DFT results

Compound & Space group & Case & Method & Remark & Result \\
\hline
Co3O4 & Fd-3m & - & revPBE & - & calculated minimum direct band gap 0.388 eV \\
Ba2SrTi3O9 & Amm2 & - & mBJ & doubtful & harmonic mean of the directional hole effective masses 1.423 m_e \\
ordered Cd$_{0.5}$Hg$_{0.5}$ClBr & P2$_1$/m & P21/m ordered phase, 67% dissimilar pairs & PET-OMAD-S+D3(BJ) (machine-learned potential) & - & enthalpy of formation -0.90 eV atom⁻¹ \\
AgLi$_7$O$_4$ & P$\bar{4}$3m & - & PBEsol & - & harmonic mean of the directional hole effective masses 1.681 m_e \\
AlGa$_2$N$_6$Sc$_3$ & P3m1 & - & PBE & - & m$_e$* 0.27 m_e \\
Ge$_5$Ta$_3$ & P4/mmm & - & MS2 & - & density of states N(E) averaged over approximately E$_F$ ± 0.2 eV 0.773 states/eV per atom \\
Hf2TiCN2 & Imm2 & +2.25% biaxial strain in the (001) plane & LDA & - & density of states N(E) averaged over approximately E$_F$ ± 0.2 eV 0.330 states/eV per atom \\
KAs4O6I & P6/mmm & - & LDA & - & enthalpy of formation -1.40 eV atom⁻¹ \\
ordered PbTe$_{0.5}$S$_{0.5}$ & R$\bar{3}$m & uniaxial strain ∥ [11$\bar{2}$0]: +2% & PBE & - & strain energy E$_s$ 2.031 meV atom⁻¹; applied uniaxial stress (σ > 0 for tension) 1.037 GPa \\
TeCrO6 & Amm2 & on the lattice of WCrO6 & SCAN & doubtful & density of states N(E) averaged over approximately E$_F$ ± 0.2 eV 0.126 states/eV per atom \\
S$_5$Se$_2$Zn$_7$ & I$\bar{4}$m2 & sheared by +2.25% between the [001] and [100] axes & PBEsol+D3 & - & harmonic mean of the directional hole effective masses 0.366 m_e \\
ordered Sn$_{0.5}$Ge$_{0.5}$O$_2$ & Pmn2$_1$ & (010) biaxial strain, ε = -2% & WC & - & V/N 10.9 Å³ per atom \\
Pt & Im-3m & - & PBEsol & doubtful: it includes the strain energy of another functional's geometry & ΔE vs. FCC 111.8 meV atom⁻¹ \\
C$_2$CrMo & R$\bar{3}$m & - & rSCAN & - & calculated E$_{gap}$ 0.00 eV \\
O$_9$RuSr$_3$TiZr & P3m1 & uniaxial ε_[0001] = -2.4%, ε$_⊥$ = 0 & HSE06 & doubtful: the run may have ended in a false, metastable or unconverged electronic or spin state & maximum local spin moment 1.148 μB \\
Al$_2$GaO$_6$Sc & R3 & uniaxial strain ∥ [0001]: +1% & PBEsol & - & calculated E$_{gap}$ 4.65 eV \\
Cl$_6$FeSc & - & isolated sheet, biaxial strain ε$_∥$ = +2% & PW91 & - & maximum local spin moment 3.888 μB \\
O$_4$SiTi & Cmmm & (001) biaxial strain, ε = +1% & r2SCAN & - & strain energy E$_s$ 2.321 meV atom⁻¹; half-trace of the in-plane stress tensor (compression negative) 4.528 GPa \\
CaLaO$_7$V$_3$ & P2$_1$ & - & r2SCAN & - & net magnetization 0.50 Bohr magnetons per atom \\
ordered BaZr$_{0.5}$Ti$_{0.5}$O$_3$ & P4/mmm & (110) biaxial strain, ε = -2.4% & PBE & - & perpendicular strain ε$_⊥$ along the (110) normal 1.653 % \\
cubic O$_3$SrTi & Pm$\bar{3}$m & uniaxial ε_[001] = +2%, ε$_⊥$ = 0 & PET-OMAD-S (machine-learned potential) & - & strain energy E$_s$ 4.480 meV atom⁻¹; applied uniaxial stress (σ > 0 for tension) 5.928 GPa \\
SnGeS2Te2 & Pm & - & rVV10 & - & density of states N(E) averaged over approximately E$_F$ ± 0.2 eV 0.370 states/eV per atom \\
Nb$_2$O$_8$TaV & P2/m & (100) biaxial strain, ε = -1% & PBE+U & doubtful: the run may have ended in a false, metastable or unconverged electronic or spin state & net magnetization 0.23 Bohr magnetons per atom \\
HfPtS4 & P2/m & - & CHGNet 0.3.0+D3(BJ) (machine-learned potential) & doubtful: it relaxed to a cell whose proportions differ from the given one's by over 8% & V/N 19.0 Å³ per atom \\
LiO$_5$Ta$_2$ & Cmcm & - & RPBE & - & density of states N(E) averaged over approximately E$_F$ ± 0.4 eV 0.099 states/eV per atom \\
NbSe$_2$ & - & isolated sheet, uniaxial strain of +2% parallel to the shortest primitive vector & r2SCAN & - & density of states N(E) averaged over approximately E$_F$ ± 0.2 eV 0.672 states/eV per atom; strain energy E$_s$ 2.911 meV atom⁻¹; σ$_{2D}$ (uniaxial, tensile positive) 1.473 N/m \\
AlIMgSe$_2$ & P2/m & - & PBE & - & calculated minimum direct band gap 1.297 eV \\
InO$_3$Sc & R32 & (0001) biaxial strain, ε = -4.5% & RPBE & - & strain energy E$_s$ 51.87 meV atom⁻¹; half-trace of the in-plane stress tensor (compression negative) -14.60 GPa \\
Li8SiGeO8 & Amm2 & -1.6% uniaxial strain along [010] & PBE & doubtful & harmonic mean of the directional hole effective masses 2.232 m_e \\
AgLiO$_6$Ta$_2$ & Cmmm & under 3 GPa pressure & PBE & - & V/N 11.9 Å³ per atom \\
ordered Sn$_{0.5}$Ge$_{0.5}$Se$_{0.5}$Te$_{0.5}$ & Pm & sheared by +1.8% between the [100] and [010] axes & LDA & - & strain energy E$_s$ 1.191 meV atom⁻¹; stress in shear 0.827 GPa \\
Al$_2$O$_6$SrZr & P4/mmm & - & HSE06@PBE & - & calculated E$_{gap}$ 3.63 eV \\